Calculated properties

* C6H4N2Se (P21/c), at 3 GPa: r2SCAN+D3(BJ) (remark: doubtful) hole effective mass (harmonic mean over directions) 4.449 m_0